When La-site Ca (Ca_{La}) in rhombohedral lanthanum orthoferrite (with 12.5% calcium) is calculated with PBEsol, the density of states within about 0.4 eV of the Fermi level is 0.502 states/eV per atom, the spin polarisation near the Fermi level is -63.63 %, the net spin moment of the cell is 23.55 μB and the largest spin moment on one atom is 2.515 μB.
When Au-site Hg (Hg_{Au}) in tetragonal Ba2Pd4AuGe3 in P-4m2 (1 of 4 replaced) is calculated with optPBE-vdW, the density of states within about 0.4 eV of the Fermi level is 0.524 states/eV per atom.